Calculated properties

formula; space group; theory; result
orthorhombic Ca3AlAs3; Cmce, #64; r²SCAN+rVV10; mean electron mass 0.57 electron masses
rhombohedral La2MgAl3; R-3m, #166; DFT-r2SCAN; states at the Fermi level 0.52 per eV per atom
monoclinic LiRuBr6; C2/m, #12; r²SCAN+rVV10; "mean Bader charge (Li) 0.90 e; mean Bader charge (Ru) 1.19 e; mean Bader charge (Br) -0.35 e"
cubic Fr2RbYbCl6; Fm-3m, #225; r²SCAN+rVV10; magnetisation 0.033 T